With PBEsol ΔSCF on r2SCAN+rVV10 geometries, we obtain for a surface Al atom (bonded to 3 N, and to Cl of the adsorbate; 1.7 Å below the adsorbate-free surface's top heavy atom; one of 2 alike) beside intact adsorbed HfCl4 on AlN(0001), with three F for every four top Al atoms (coverage 1.00 per nm²) (remark: its lab check passed, but had no case like this; the slab has an unscreened polarization field; the slab's own field lowers the top's lines by roughly 0.55 eV against the substrate's; a bond of the surface opens) an Al 2p3/2 chemical shift referenced to the substrate's own Al 2p3/2 line of 0.28 eV.
With r2SCAN+rVV10, we obtain for the reaction HCl(g) → Cl(surface) + 1/2 H2(g) on 0.25 ML O(hcp)-(2×2)/Ru(0001) + 11.9 Cl(ads) per nm² (surface area of 1.01 nm² per cell) (remark: this method missed its lab check; a rebuilt layer, which a real surface needn't reach) a ΔEr averaged over coverage from 0 to this value of -0.49 eV.
Calculations on an O atom (bonded to 2 In and 1 Zn at 1.88 to 2.09 Å) in InGaZnO4 in the amorphous phase (defect-free, melt-quenched sample 2) with LAK on r2SCAN geometries (remark: such values missed their lab check; a learned potential made the glass) yield a nuclear quadrupole coupling constant C_Q of ¹⁷O of 4.89 MHz.
With r2SCAN+rVV10, we obtain for NH3 on clean Cu(100) (molecular adsorbate, areal density 0.99 nm⁻²) a net Bader charge of the adsorbate of 0.09 e and a work function change upon adsorption of -0.87 eV.
Calculations on the Ni_i–S_Si center in Si (spin state with total moment 0 μB for defect charge 0 and 1 μB for defect charge -1, metastable form of the defect at charge 0) with HISS (remark: it has rearranged away from the named sites; such values missed their lab check) yield an E_rel (q = 0, from the q = -1 geometry) of 0.13 eV, a Huang–Rhys factor in charge state 0, starting from the geometry of charge state -1 of 5.9, a ħω_eff, charge state q = 0, along the 0/-1 configuration coordinate of 22 meV, an E_rel (q = -1, from the q = 0 geometry) of 0.13 eV, a Huang–Rhys factor in charge state -1, starting from the geometry of charge state 0 of 5.9 and a ħω_eff, charge state q = -1, along the 0/-1 configuration coordinate of 22 meV.
With r2SCAN-D4/SMD//B3LYP-D4, we obtain for aqueous-phase Si–F bond scission in Si(OH)3-F by water (aided by HF) (3 additional explicit H₂O, etchant at 1 mol L⁻¹, associative reaction path) (remark: this method missed its lab check; the change with temperature is unreliable) a log₁₀(k_TST/s⁻¹) per bond (80 °C, [etchant] = 1 M) of 1.2.
With PBEsol ΔSCF on r2SCAN+rVV10 geometries, we obtain for an N atom (bonded to 2 C and Si, and to Si of the surface) of intact adsorbed SiMe3(NMe2) on SiO2(101) (α-cristobalite, 4.9 F nm⁻²) (adsorbed at an areal density of 0.61/nm²) (remark: not checked against measurements) an EB(N 1s) − EB(N 1s of N bonded to 2 C and one Si in SiMe3(NMe2) gas) of 2.01 eV.
Calculations on HCl on clean Rh(111) (molecular adsorbate, areal density 1.01 nm⁻²) with r2SCAN+rVV10 (remark: this method missed its lab check; at best metastable, as a reacted form is lower in r2SCAN+rVV10) yield an adsorption energy (negative if bound) of -0.44 eV.
With ωB97X-D3(BJ), we obtain for gaseous TaCl5(PMe3) (name: pentachloro(trimethylphosphine)tantalum) a zero-point energy correction of 3.347 eV.
With DFT (PBEsol), we obtain for the CsCl-type NiAl Σ3 (112)[1-10] symmetric tilt boundary with Co replacing Al (solute coverage 2.49 atoms/nm²) a magnetic moment of the Co solute of 1.14 μB.
Calculations on an O atom (of a hydroxyl; neighbours Zn at 2.01 Å (which has 4 O), Zn at 2.09 Å (4 O), Zn at 2.18 Å (4 O); H at 0.969 Å; 0.97 Å from the defect) at interstitial H (charge +1; as a hydroxyl; nearest metals Zn at 2.6 Å, Zn at 2.7 Å, Zn at 2.8 Å, Zn at 3.0 Å and Zn at 3.0 Å) in Ga-Zn-O in the amorphous phase (Ga:Zn at. ratio 1:5) with DFT (r2SCAN) (remark: such values missed their lab check; a learned potential made the glass; includes a lasting rearrangement of the glass) yield a nuclear quadrupole coupling constant C_Q of ¹⁷O of -6.38 MHz and an asymmetry ηQ of the quadrupole coupling tensor of 0.31.
Calculations on the v_O–La_Hf center in baddeleyite-type HfO2 (3-coordinate O site, mean O–Hf bond length 2.08 Å, spin-only moments 0 μB (charge +1) and 1 μB (charge 0)) with DD-r2SCAN yield a total mass-weighted distortion ΔQ (+1/0) of 3.39 amu^½ Å and a ΔR_max between charge states +1 and 0 of 0.33 Å.
Calculations on Fe_i in β-Si3N4 (charge +1, spin 3/2, about S6 symmetry, nucleus: N with 3 Si at 1.75 to 1.76 Å, 2.44 Å from the atom with the most spin, mean of 6 alike) with r2SCAN on HSE06 geometries yield a quadrupolar coupling constant CQ for nitrogen-14 of -1.50 MHz and a spin-up minus spin-down electron count in the atom's Voronoi cell of 0.019 electrons.
Calculations on the reaction RuCp2 → C10H9Ru* + H* (by C-H scission, with the H going to the surface's N; RuCp2 = bis(cyclopentadienyl)ruthenium) on TiN (100), bare (A = 1.16 nm² per cell) with RPBE//r2SCAN+rVV10 (remark: not checked against measurements) yield a reaction energy to the adsorbed products, relative to the separated reactants of 1.44 eV.
Calculations on 4H-SiC (P63mc) with Sb on 6.25% of the Si sites (3.0×10²¹ cm⁻³) (periodic array of neutral dopants, site beside 4 C (quasi-cubic), at the undoped r2SCAN lattice, site symmetry 3m, no spin-orbit coupling) with DFT (r2SCAN) (remark: the same calculation in HSE06 missed its lab check; another form is close in energy, and other methods may prefer it) yield an optical effective mass along the c axis (undoped host, rigid bands, same electron concentration) of 1.37 m_0 and a free-carrier optical mass for light polarized perpendicular to c (rigid-band host, equal electron concentration) of 0.388 m_0.
With hybrid DFT (HSE06), we obtain for yttrium platinum boride (YPt2B) (No. 180) (DFT-r2SCAN optimised crystal structure) a mean Fermi velocity vF of 3.64 ×10⁵ m/s.
With r2SCAN+rVV10, we obtain for the (10-10) surface of α (corundum, R-3c) Al2O3 (bare, lowest termination found) (remark: not checked against measurements) a surface energy of 2.66 J/m².
Calculations on stepped Mo(110) with a single Mo adatom and a close-packed step having Mg at every second edge position with RPBE (remark: the adatom is metastable, as it's lower once it enters or rearranges the surface; the added element's arrangement is assumed) yield a relative energy of the lower-edge step site (terrace = 0) of -0.610 eV.
Calculations on the gas-phase dissociation ZrCpH → ZrCp + H with PBE0-D3(BJ)//ωB97X-D3(BJ) (remark: not checked against measurements; a ground state's spin is unsure) yield a 0 K bond dissociation energy of 3.00 eV.
Calculations on the H_i–Al_Zr center in hafnium zirconium oxide (HfZrO4) (No. 7) (polar orthorhombic phase, Hf and Zr in alternate (001) planes, charge 0, C1 symmetry, local vibrational mode: the highest of 2 found about its light atoms, mainly a stretch of O-H) with DFT (r2SCAN) (remark: further local modes may be missing) yield a KE(defect H)/KE(mode) of 0.94 and a mode kinetic energy fraction on O at 0.98 Å from the defect's H of 0.06.
Calculations on monoclinic HfO2, space group P21/c, with Ba on 6.25% and Mo on 6.25% of cation sites (fully relaxed Hf28Ba2Mo2O64 supercell, one special quasi-random structure) with DFT (LDA) yield an average low-frequency dielectric constant at constant strain of 22.2, a lowest principal clamped static permittivity ε^S of 18.0, a median principal value of the static relative permittivity tensor, constant strain of 22.1 and a largest eigenvalue of the static dielectric tensor at fixed strain of 26.4.
Calculations on an O vacancy with added N near the interface of amorphous SiO2 on amorphous InGaZnO4 (model 2) (1.3 Å into the amorphous InGaZnO4 from interface 2) with DFT (r2SCAN) (remark: one site in one model; a lower structure may be missing; includes a wider rearrangement of the stack; not checked against measurements) yield a N binding energy at fixed charge state q = +2 (free-atom reference, positive = bound) of 2.49 eV, an energy gain on capture of a free N atom (positive if bound), Fermi level at the centre of the a-InGaZnO4 gap of 2.49 eV and a binding energy of N relative to a free N atom (positive if bound), Fermi level at the CBM of amorphous InGaZnO4 of 3.60 eV.
Calculations on an In atom (with a share of the trapped electrons; neighbours O at 2.18, 2.22, 2.34, 2.35 and 2.51 Å; nearest metal Ga at 3.11 Å; 2.2 Å from the defect) at an O vacancy holding one H (charge -1; as H on metal; the missing O was bonded to 1 In and 2 Ga; nearest metals Ga at 1.9 Å, Ga at 2.0 Å, In at 2.2 Å, In at 3.1 Å and Ga at 3.2 Å) in amorphous In-Ga oxide (In:Ga = 1:1) with HSE06 on r2SCAN geometries (remark: such values missed their lab check, which had only other elements; a learned potential made the glass; it may ionize in a larger cell; metals trap two of the electrons, and in HSE06 such forms are almost never as stable as charge +1) yield a quadrupole coupling constant C_Q of ¹¹⁵In of -206 MHz and an asymmetry ηQ of the quadrupole coupling tensor of 0.23.
With HSE06 (relaxed in HSE06) + transition-state theory with r2SCAN prefactors, we obtain for interstitial H in amorphous Ga-Zn-O with an Ga/Zn atomic ratio of 1/1 (number of atoms: 162, sample index: 7) (remark: a learned potential made the glass; the activation energy is too high, to judge by measurements) an activation energy of the defect's diffusivity at charge +1, 100 to 400 °C of 1.30 eV and a log10 of the diffusion pre-exponential factor D0 in cm²/s, charge state +1, 100 to 400 °C of -1.3.
With ωB97X-D3(BJ), we obtain for an intermediate of the gas-phase insertion SiH2Cl2 + SiH2 → SiH3SiHCl2 (singlet, with both the old and the new bonds, off the path) an entropy relative to the separated reactants at 298 K and 1 bar of -157.8 J/(mol K), an internuclear distance R(Si–H) of the additional bond between the two reactant fragments of 1.94 Å, a bond order (Mayer) of the additional Si···H bonding interaction between the reactants of 0.24 and a total Hirshfeld charge of the reactant 1 fragment of -0.07 e.
Calculations on an intermediate in the gas-phase ligand metathesis Hf(CH3O)4 + BH3 → HfH(CH3O)3 + BH2OCH3 (2S+1 = 1, both reactant-side and product-side bonds present) with ωB97M-V//ωB97X-D3(BJ) (remark: not checked against measurements) yield a H_rel (298 K, separated reactants as zero) of -131.5 kJ mol⁻¹.
With PBEsol on r2SCAN geometries, we obtain for an interstitial Ru solute atom in hydrogen-containing amorphous silicon nitride (SiN:H, 20% H) (q = +3, midgap Fermi level, mean over the most stable site in each supercell) (remark: not checked against measurements; the glass is a bond-switching model; charge or spin leaves the guest in some cells; an electronic state is unsure; the guest binds to a flaw of the glass in some cells) an incorporation energy with respect to bulk Ru of 6.27 eV and a solution energy relative to an isolated Ru atom of -1.50 eV.
Calculations on the gas-phase dissociative ionization e⁻ + Sn(O)Me2 → SnMe2⁺ + O + 2 e⁻ with PBE0-D3(BJ)//ωB97X-D3(BJ) (remark: not checked against measurements) yield a thermodynamic threshold (T = 0 K) of 11.11 eV.
Calculations on the reaction 1/2 S2(g) → S(surface) on initially bare Ir(111), after adsorbing 15.7 S per nm² (0.76 nm² cell) with rev-vdW-DF2//r2SCAN+rVV10 (remark: r2SCAN+rVV10 missed its lab check; a rebuilt layer, which a real surface needn't reach) yield a ΔEr averaged over coverage from 0 to this value of -1.48 eV and a mean reaction energy between 11.8 nm⁻² and this coverage of -0.59 eV.
Calculations on the reaction O-H* + Ru(PhEt)(Et-chd) → O-Ru(Et-chd)(PhEt·H)* (Ru(PhEt)(Et-chd) = (1-ethyl-1,4-cyclohexadiene)(ethylbenzene)ruthenium) on amorphous Ta2O5 film surface with an areal OH density of 4.7/nm² (1.27 nm² slab cell, gas phase at 10 Pa) with transition-state theory on optB88-vdW//r2SCAN+rVV10 (remark: r2SCAN+rVV10 missed its lab check on sticking probabilities; a lower path may exist; one patch of a glass that a learned potential made; the path runs on past a lower product; the product can fall back, so it assumes a further step that takes 1 s; the slab has a lower form; with estimated vibrations) yield a common logarithm of the net per-site reaction rate in s⁻¹ at 150 °C, competition from other reactions ignored of -7.5, a common logarithm of the net per-site reaction rate in s⁻¹ at 250 °C, competition from other reactions ignored of -6.4, a common logarithm of the net per-site reaction rate in s⁻¹ at 350 °C, competition from other reactions ignored of -7.5 and a common logarithm of the net per-site reaction rate in s⁻¹ at 450 °C, competition from other reactions ignored of -8.7.
Calculations on a proton bound to O at the 180° domain wall on (100) in tetragonal BaTiO3 (a and b fixed to the SrTiO3 lattice, q = +1, defect site (0.5, 0.5, 0) in the paraelectric reference cell, 65 Å² of wall per defect, wall kept planar as it moves) with LDA on r2SCAN+rVV10 geometries (remark: not checked against measurements; may not be converged with the cell's length) yield a domain-wall motion barrier without the defect, for the same wall area of 0.350 eV.
With scalar-relativistic LDA, we obtain for an isolated pair of neutral Be and B atoms (lowest electronic state found, relative to the separate atoms) (remark: not checked against measurements) an interaction potential at an internuclear distance of 0.05 Å of 4341.5 eV, an interaction potential at an internuclear distance of 0.07 Å of 2807.9 eV, an interaction potential at an internuclear distance of 0.1 Å of 1719.8 eV, an interaction potential at an internuclear distance of 0.125 Å of 1243.3 eV, an interaction potential at an internuclear distance of 0.15 Å of 940.5 eV and an interaction potential at an internuclear distance of 0.2 Å of 581.7 eV.